When the reaction Sb(CH3)3(g) → Sb(CH3)2* + CH3* (dissociative adsorption; Sb(CH3)2 goes to the P atom and CH3 to the Ga atom) at two bonded surface atoms (bare Ga and bare P) on clean (110)-oriented GaP surface (1.25 nm² supercell) is calculated with r2SCAN+rVV10, the TS bond length of the new Sb-P bond is 2.98 Å, the TS bond length of the new C-Ga bond is 2.09 Å and the TS bond length of the scissile Sb-C bond is 2.77 Å.